DFT results

A nearest-neighbor C_O–Mg_Zr pair in monoclinic zirconium(IV) oxide (space group P2_1/c) (charge +1, spin 1/2, on the O site with 3 Zr at a mean 2.09 Å, about C1 symmetry, nucleus: Zr with 7 O at 2.10 to 2.20 Å, 3.36 Å from the atom with the most spin) was studied in DD-PBE0 on HSE06 geometries (remark: this charge is never the stable one; the isotropic part is numerically unsure by about 3 MHz; the isotropic part lacks core polarization), where its isotropic hyperfine parameter a for zirconium-91 equals -9.22 MHz.
Within PBEsol on HSE06 geometries, C on O's site next to N on O's site in HfZrO4 (space group Pc) (polar orthorhombic phase, Hf and Zr in alternate (001) planes, charge 0, spin 1/2, on the O site with 2 Hf and 2 Zr at a mean 2.19 Å and the O site with 2 Hf and 2 Zr at a mean 2.19 Å, about C1 symmetry, nucleus: Zr with 6 O at 2.01 to 2.77 Å, 1 N at 2.17 Å and 1 C at 2.20 Å, 2.2 Å from the atom with the most spin) (remark: the isotropic part is numerically unsure by about 3 MHz; the isotropic part lacks core polarization) is found to have an isotropic hyperfine parameter a for zirconium-91 of 8.18 MHz.
A nearest-neighbor F_O–V_Zr pair in zircon-type ZrSiO4 (charge 0, spin 1/2, about C1 symmetry, nucleus: Zr with 8 O at 2.13 to 2.28 Å, 4.16 Å from the atom with the most spin) was studied in DD-PBE0 on HSE06 geometries (remark: this charge is never the stable one; the isotropic part is numerically unsure by about 3 MHz; the isotropic part lacks core polarization), where its isotropic hyperfine parameter a for zirconium-91 equals 0.82 MHz.